r2SCAN+rVV10 run on (0 1 0) Bi5Y6Se surface (space group C2/m), terminated by Y2Bi2 over Y2BiSe finished: mean in-plane tensile surface stress = 1.4 N/m
r²SCAN run on niobium diarsenide (NbAs2) (space group C2/m), (1 0 -1) face, terminated by As over As and Nb finished: mean in-plane tensile surface stress = 1.7 N/m
r2SCAN+rVV10 run on (11-20) ScYBa3S6 surface (space group R-3c), terminated by 2 Ba over 2 S finished: mean in-plane tensile surface stress = 0.4 N/m
r²SCAN run on (1 0 0) MoNaSbO5 surface (space group P2_1/c), terminated by Sb over O finished: mean in-plane tensile surface stress = 0.1 N/m
r²SCAN run on (0001) Zn2SrAs2 surface (space group P-3m1), terminated by Zn over As finished: mean in-plane tensile surface stress = 0.7 N/m
r²SCAN run on Pt2AuZn4 (space group Cmmm), (010) surface, ending in half a plane of AuZn2 over Pt finished: mean in-plane tensile surface stress = 2.6 N/m
r²SCAN run on MnAu2 (space group I4/mmm), (101) surface, ending in Au over Mn finished: mean in-plane tensile surface stress = 1.2 N/m
r²SCAN run on (10-11) Al5Ba3 surface (space group P6_3/mmc), terminated by a half layer of Ba over Ba and Al finished: mean in-plane tensile surface stress = 0.6 N/m
r²SCAN run on Ru4Si3 (space group Pnma), (001) surface, ending in RuSi over RuSi and Ru finished: mean in-plane tensile surface stress = 2.5 N/m
r²SCAN run on (0 1 0) IrRhSr2O6 surface (space group C2/m), terminated by IrRhSr2O6 over IrRhSr2O6 finished: mean in-plane tensile surface stress = -0.4 N/m
r²SCAN run on (1 0 1) ZrHf4C4 surface (space group I4/m), terminated by Hf over C and Hf finished: mean in-plane tensile surface stress = 0.6 N/m
r²SCAN run on (1 0 2) FeLa2BaS5 surface (space group I4/mcm), terminated by La over S finished: mean in-plane tensile surface stress = 0.2 N/m
r2SCAN+rVV10 run on Zn4MnTe5 (space group Cm), (010) surface, ending in Zn4MnTe5 over Zn4MnTe5 finished: mean in-plane tensile surface stress = 0.3 N/m
r²SCAN run on Nb3Ir (space group Pm-3n), (110) surface, ending in half a plane of Nb over Nb and Ir finished: mean in-plane tensile surface stress = 2.7 N/m
r²SCAN run on ZrPd (space group Cmcm), (010) surface, ending in Zr over Pd finished: mean in-plane tensile surface stress = 1.6 N/m
r²SCAN run on (0 0 1) RuTa2 surface (space group I4/mmm), terminated by a half layer of Ru over Ta finished: mean in-plane tensile surface stress = 4.1 N/m